FeSn [C2/m], spins alternating (010) planes by PBEsol => density 8.613 g/cm³, mean distance to the nearest neighbour 2.564 Å
MnAgCuAl [F-43m], -2% biaxial strain in the (001) plane by PBEsol => density 7.485 g/cm³, mean distance to the nearest neighbour 2.635 Å, shortest distance from Ag to its first shell of neighbours 2.635 Å, longest distance from Ag to its first shell of neighbours 2.635 Å, strain normal to the (001) plane 3.927 %
WInOI₄ [C2/m, No. 12] by r2SCAN+rVV10 => density 6.415 g/cm³, mean distance to the nearest neighbour 2.594 Å, lattice constant a 14.24 Å, lattice constant b 3.823 Å, lattice constant c 8.194 Å, β of the conventional cell 107.4 °
ScTl3C3 [P63/mmc] by r²SCAN => density 9.655 g/cm³, mean distance to the nearest neighbour 2.349 Å, lattice constant a 3.742 Å, lattice constant c 19.69 Å, mean distance from the Tl site to its first shell of neighbours 2.382 Å
MgScBi [P4/nmm] by r²SCAN => density 6.047 g/cm³, mean distance to the nearest neighbour 2.988 Å, lattice constant a 4.590 Å, lattice constant c 7.252 Å, mean distance from the Sc site to its 12 nearest neighbours 3.180 Å
Sn7SSe4Te2 [R-3m] by r²SCAN => density 6.030 g/cm³, mean distance to the nearest neighbour 3.020 Å, lattice constant a 4.309 Å, lattice constant c 73.66 Å, mean distance from the Sn site to its 6 nearest neighbours 3.046 Å
Fe₂NiAl₃ [P4/mmm, No. 123] by r²SCAN => density 6.020 g/cm³, mean distance to the nearest neighbour 2.454 Å, lattice constant a 2.868 Å, lattice constant c 8.428 Å, mean distance from the Ni site to its 14 nearest neighbours 2.645 Å
SnAu [R3̄m, No. 166] by PBEsol => density 11.77 g/cm³, mean distance to the nearest neighbour 2.833 Å, lattice constant a 3.754 Å, lattice constant c 10.95 Å [expt.: SnAu (NiAs type, P63/mmc): density = 11.6 g/cm³]
Ca₂Hg₃Cu₂ [C2/m, No. 12] by r²SCAN => density 8.881 g/cm³, mean distance to the nearest neighbour 2.792 Å, lattice constant a 10.32 Å, lattice constant b 4.275 Å, lattice constant c 7.451 Å, β of the conventional cell 113.0 °
Cr₂Fe₃Sn₃ [Pmmm, No. 47] by PBEsol => density 8.793 g/cm³, mean distance to the nearest neighbour 2.660 Å, lattice constant a 3.780 Å, lattice constant b 3.917 Å, lattice constant c 8.005 Å, mean distance from the Cr site to its 12 nearest neighbours 2.760 Å
CdMnAu₂ [Fm3̄m, No. 225] by PBEsol => density 13.72 g/cm³, mean distance to the nearest neighbour 2.805 Å, lattice constant a 6.477 Å, mean distance from the Cd site to its 8 nearest neighbours 2.805 Å
SrCaPb₂Te₄ [Imma, No. 74], Imma order with 46% unlike pairs by HSE06 => density 6.227 g/cm³, mean distance to the nearest neighbour 3.257 Å, lattice constant a 9.259 Å, lattice constant b 9.260 Å, lattice constant c 13.09 Å
LaYSi₂O₇ [C2/m, No. 12], C2 order with 67% unlike pairs by HSE06 => density 4.357 g/cm³, mean distance to the nearest neighbour 1.751 Å, lattice constant a 10.69 Å, lattice constant b 9.158 Å, lattice constant c 7.081 Å, β of the conventional cell 119.5 °
V₆RhGa [Pm3̄, No. 200], -1.5% biaxial strain in the (110) plane by r²SCAN => density 7.527 g/cm³, mean distance to the nearest neighbour 2.411 Å, shortest distance from Ga to its first shell of neighbours 2.632 Å, longest distance from Ga to its first shell of neighbours 2.678 Å, strain normal to the (110) plane 1.373 %
Pd2Zn3 [P-3m1] by r²SCAN => density 8.538 g/cm³, mean distance to the nearest neighbour 2.533 Å, lattice constant a 4.223 Å, lattice constant c 5.149 Å, mean distance from the Zn site to its first shell of neighbours 2.751 Å
Cd₉Li [Pmmm, No. 47] by PBEsol => density 8.330 g/cm³, mean distance to the nearest neighbour 2.979 Å, lattice constant a 3.090 Å, lattice constant b 4.350 Å, lattice constant c 15.11 Å, mean distance from the Cd site to its 12 nearest neighbours 3.067 Å
BaVMnP₂ [C2, No. 5] by PBEsol => density 5.477 g/cm³, mean distance to the nearest neighbour 2.487 Å, lattice constant a 5.329 Å, lattice constant b 16.00 Å, lattice constant c 7.034 Å, β of the conventional cell 112.3 °
NaSrHgBi [F4̄3m, No. 216], -4.5% biaxial strain in the (001) plane by HSE06 => density 7.407 g/cm³, mean distance to the nearest neighbour 3.362 Å, shortest distance from Hg to its first shell of neighbours 3.362 Å, longest distance from Hg to its first shell of neighbours 3.362 Å, strain normal to the (001) plane 2.809 %
Y₃ScGa₄ [Im3̄m, No. 229] by r²SCAN => density 5.642 g/cm³, mean distance to the nearest neighbour 3.045 Å, lattice constant a 7.031 Å, mean distance from the Ga site to its 8 nearest neighbours 3.045 Å
ordered Mg₀.₅Cd₀.₅Se [Cm, No. 8] by HSE06 => density 4.427 g/cm³, mean distance to the nearest neighbour 2.597 Å, lattice constant a 13.92 Å, lattice constant b 8.565 Å, lattice constant c 10.17 Å, β of the conventional cell 133.2 °
Mn₂Ti₃GaS₈ [R3̄m, No. 166] by PBEsol (remark: not the ground state) => density 3.786 g/cm³, mean distance to the nearest neighbour 2.342 Å, lattice constant a 6.954 Å, lattice constant c 18.21 Å, mean distance from the Ti site to its 6 nearest neighbours 2.440 Å
Ta2OsIr2NiZn2 [C2] by PBEsol => density 16.34 g/cm³, mean distance to the nearest neighbour 2.642 Å, lattice constant a 5.756 Å, lattice constant b 17.21 Å, lattice constant c 6.930 Å, β of the conventional cell 90.00 °
ScTiRu [Pmmm, No. 47] by r²SCAN => density 6.270 g/cm³, mean distance to the nearest neighbour 2.725 Å, lattice constant a 4.456 Å, lattice constant b 4.476 Å, lattice constant c 10.30 Å, mean distance from the Ti site to its first shell of neighbours 2.903 Å
sodium chromite [C2/m, No. 12] by PBEsol => density 4.444 g/cm³, mean distance to the nearest neighbour 2.084 Å, lattice constant a 5.045 Å, lattice constant b 2.981 Å, lattice constant c 5.594 Å, β of the conventional cell 108.1 °